Calculated properties

[r2SCAN meta-GGA] MgPd5Sn (P4/mmm): formation enthalpy = -0.47 eV/atom
[PET-OMat-S (machine-learned potential)] Hf₅MnCo₄ intermetallic (P4/mmm, #123): formation enthalpy = -0.38 eV/atom